First-principles data

We ran r2SCAN meta-GGA on CuMoO4-III in P-1 and found that its Wulff shape elongation is 1.47, its flatness of the minimum-surface-energy crystal shape is 1.53, its percentage of total facet area from the dominant form in the equilibrium morphology is 32 %, its average surface energy γ_avg of the Wulff particle is 0.48 J m⁻², its formation energy ΔEf for a 5 nm crystallite is -1.602 eV atom⁻¹ and its sphericity of the Wulff shape is 0.81. We ran r2SCAN meta-GGA on hexagonal BaSrCo2O6 in P-6m2 and found that its Wulff shape elongation is 1.72, its flatness of the minimum-surface-energy crystal shape is 1, its percentage of total facet area from the dominant form in the equilibrium morphology is 62 %, its average surface energy γ_avg of the Wulff particle is 0.79 J m⁻², its formation energy ΔEf for a 5 nm crystallite is -1.946 eV atom⁻¹ and its sphericity of the Wulff shape is 0.89. We ran r²SCAN+rVV10 on orthorhombic Sm2Ga3Ge in Pmm2 and found that its Wulff shape elongation is 1, its flatness of the minimum-surface-energy crystal shape is 1.036, its average surface energy γ_avg of the Wulff particle is 1.23 J m⁻², its formation energy ΔEf for a 5 nm crystallite is -0.628 eV atom⁻¹ and its sphericity of the Wulff shape is 0.92. We ran r2SCAN meta-GGA on triclinic Na4SeO5 in P-1 (remark: with most of the surface rearranged) and found that its Wulff shape elongation is 1.17, its flatness of the minimum-surface-energy crystal shape is 1.047, its percentage of total facet area from the dominant form in the equilibrium morphology is 24 %, its average surface energy γ_avg of the Wulff particle is 0.62 J m⁻², its formation energy ΔEf for a 5 nm crystallite is -1.424 eV atom⁻¹ and its sphericity of the Wulff shape is 0.90. When monoclinic Ba3Ge2N2 in P21/m is calculated with r2SCAN meta-GGA, the Wulff shape elongation is 1.29, the flatness of the minimum-surface-energy crystal shape is 1.01, the percentage of total facet area from the dominant form in the equilibrium morphology is 23 %, the average surface energy γ_avg of the Wulff particle is 0.62 J m⁻², the formation energy ΔEf for a 5 nm crystallite is -0.631 eV atom⁻¹ and the sphericity of the Wulff shape is 0.94. We ran r2SCAN meta-GGA on rhombohedral CoRh4 in R-3m and found that its Wulff shape elongation is 1, its flatness of the minimum-surface-energy crystal shape is 1.09, its average surface energy γ_avg of the Wulff particle is 2.21 J m⁻², its formation energy ΔEf for a 5 nm crystallite is 0.269 eV atom⁻¹ and its sphericity of the Wulff shape is 0.93. When rhombohedral HgGaSbTe in R3m is calculated with r²SCAN+rVV10, the Wulff shape elongation is 1.11, the flatness of the minimum-surface-energy crystal shape is 1, the percentage of total facet area from the dominant form in the equilibrium morphology is 53 %, the average surface energy γ_avg of the Wulff particle is 0.43 J m⁻², the formation energy ΔEf for a 5 nm crystallite is -0.067 eV atom⁻¹ and the sphericity of the Wulff shape is 0.90. We ran r²SCAN+rVV10 on tetragonal Sr9In4H in I4/m and found that its Wulff shape elongation is 1.01, its flatness of the minimum-surface-energy crystal shape is 1, its percentage of total facet area from the dominant form in the equilibrium morphology is 26 %, its average surface energy γ_avg of the Wulff particle is 0.65 J m⁻², its formation energy ΔEf for a 5 nm crystallite is -0.258 eV atom⁻¹ and its sphericity of the Wulff shape is 0.97. When tetragonal Ga2GeTe in I-42d is calculated with r2SCAN meta-GGA, the Wulff shape elongation is 1.05, the flatness of the minimum-surface-energy crystal shape is 1, the percentage of total facet area from the dominant form in the equilibrium morphology is 33.9 %, the average surface energy γ_avg of the Wulff particle is 0.63 J m⁻² and the sphericity of the Wulff shape is 0.96. When orthorhombic Er2CoGe6 in Amm2 is calculated with r²SCAN+rVV10, the Wulff shape elongation is 1.05, the flatness of the minimum-surface-energy crystal shape is 1.03, the percentage of total facet area from the dominant form in the equilibrium morphology is 26 %, the average surface energy γ_avg of the Wulff particle is 1.36 J m⁻², the formation energy ΔEf for a 5 nm crystallite is -0.296 eV atom⁻¹ and the sphericity of the Wulff shape is 0.96. When orthorhombic Mg2Pd3Au in Cmmm is calculated with r²SCAN+rVV10, the Wulff shape elongation is 1, the flatness of the minimum-surface-energy crystal shape is 1, the average surface energy γ_avg of the Wulff particle is 1.602 J m⁻², the formation energy ΔEf for a 5 nm crystallite is -0.394 eV atom⁻¹ and the sphericity of the Wulff shape is 0.94. When monoclinic ZnTi5N6 in C2/m is calculated with r²SCAN+rVV10, the Wulff shape elongation is 1.01, the flatness of the minimum-surface-energy crystal shape is 1.003, the average surface energy γ_avg of the Wulff particle is 1.65 J m⁻², the formation energy ΔEf for a 5 nm crystallite is -1.546 eV atom⁻¹ and the sphericity of the Wulff shape is 0.82. When tetragonal Lu2Mn3Si5 in P4/mnc is calculated with r2SCAN meta-GGA, the Wulff shape elongation is 1, the flatness of the minimum-surface-energy crystal shape is 1.326, the percentage of total facet area from the dominant form in the equilibrium morphology is 36 %, the average surface energy γ_avg of the Wulff particle is 1.57 J m⁻², the formation energy ΔEf for a 5 nm crystallite is -0.381 eV atom⁻¹ and the sphericity of the Wulff shape is 0.96. When Zr3C2 in R-3m is calculated with r2SCAN meta-GGA, the Wulff shape elongation is 1, the flatness of the minimum-surface-energy crystal shape is 1.471, the average surface energy γ_avg of the Wulff particle is 1.71 J m⁻² and the formation energy ΔEf for a 5 nm crystallite is -0.616 eV atom⁻¹. When hexagonal Ti3Cr2Ge3 in P63/mcm is calculated with r²SCAN+rVV10, the Wulff shape elongation is 1, the flatness of the minimum-surface-energy crystal shape is 1.06, the percentage of total facet area from the dominant form in the equilibrium morphology is 43 %, the average surface energy γ_avg of the Wulff particle is 1.855 J m⁻², the formation energy ΔEf for a 5 nm crystallite is -0.276 eV atom⁻¹ and the sphericity of the Wulff shape is 0.94. When cubic Hf3Zn3N in Fd-3m is calculated with r²SCAN+rVV10, the Wulff shape elongation is 1, the flatness of the minimum-surface-energy crystal shape is 1, the average surface energy γ_avg of the Wulff particle is 2.273 J m⁻², the formation energy ΔEf for a 5 nm crystallite is -0.566 eV atom⁻¹ and the sphericity of the Wulff shape is 0.98. We ran r2SCAN meta-GGA on orthorhombic PaCr2B6 in Immm and found that its Wulff shape elongation is 1.11, its flatness of the minimum-surface-energy crystal shape is 1.1, its percentage of total facet area from the dominant form in the equilibrium morphology is 45 %, its average surface energy γ_avg of the Wulff particle is 2.82 J m⁻², its formation energy ΔEf for a 5 nm crystallite is -0.405 eV atom⁻¹ and its sphericity of the Wulff shape is 0.94. We ran r²SCAN+rVV10 on tetragonal Tl2BiAs in I-42d (remark: with most of the surface rearranged) and found that its Wulff shape elongation is 1.1, its flatness of the minimum-surface-energy crystal shape is 1, its percentage of total facet area from the dominant form in the equilibrium morphology is 26 %, its average surface energy γ_avg of the Wulff particle is 0.37 J m⁻², its formation energy ΔEf for a 5 nm crystallite is 0.264 eV atom⁻¹ and its sphericity of the Wulff shape is 0.97. We ran vdW-DF-cx on trigonal Bi2Ge2Se5 in P-3m1 and found that its Wulff shape elongation is 1, its flatness of the minimum-surface-energy crystal shape is 2.67, its percentage of total facet area from the dominant form in the equilibrium morphology is 55 %, its average surface energy γ_avg of the Wulff particle is 0.31 J m⁻², its formation energy ΔEf for a 5 nm crystallite is -0.239 eV atom⁻¹ and its sphericity of the Wulff shape is 0.78. We ran r2SCAN meta-GGA on orthorhombic Sc5Si6 in Cmmm and found that its Wulff shape elongation is 1.1, its flatness of the minimum-surface-energy crystal shape is 1.02, its percentage of total facet area from the dominant form in the equilibrium morphology is 43 %, its average surface energy γ_avg of the Wulff particle is 1.194 J m⁻², its formation energy ΔEf for a 5 nm crystallite is -0.586 eV atom⁻¹ and its sphericity of the Wulff shape is 0.91. We ran r²SCAN+rVV10 on monoclinic MgIn2S4 in C2/m and found that its Wulff shape elongation is 1.14, its flatness of the minimum-surface-energy crystal shape is 1.22, its percentage of total facet area from the dominant form in the equilibrium morphology is 48 %, its average surface energy γ_avg of the Wulff particle is 0.464 J m⁻², its formation energy ΔEf for a 5 nm crystallite is -0.924 eV atom⁻¹ and its sphericity of the Wulff shape is 0.85. We ran r²SCAN+rVV10 on tetragonal Mg4AuIn2 in I4/mmm and found that its Wulff shape elongation is 1.03, its flatness of the minimum-surface-energy crystal shape is 1, its percentage of total facet area from the dominant form in the equilibrium morphology is 32 %, its average surface energy γ_avg of the Wulff particle is 0.85 J m⁻², its formation energy ΔEf for a 5 nm crystallite is -0.127 eV atom⁻¹ and its sphericity of the Wulff shape is 0.97. When rhombohedral Ba4PtO6 in R-3c is calculated with r²SCAN+rVV10, the Wulff shape elongation is 1.3, the flatness of the minimum-surface-energy crystal shape is 1, the percentage of total facet area from the dominant form in the equilibrium morphology is 47 %, the average surface energy γ_avg of the Wulff particle is 0.99 J m⁻², the formation energy ΔEf for a 5 nm crystallite is -2.300 eV atom⁻¹ and the sphericity of the Wulff shape is 0.93. When tetragonal ordered Sn0.25Ge0.75 in P-4m2 is calculated with r²SCAN+rVV10, the Wulff shape elongation is 1, the flatness of the minimum-surface-energy crystal shape is 1.09, the percentage of total facet area from the dominant form in the equilibrium morphology is 30 %, the average surface energy γ_avg of the Wulff particle is 1.01 J m⁻², the formation energy ΔEf for a 5 nm crystallite is 0.247 eV atom⁻¹ and the sphericity of the Wulff shape is 0.97.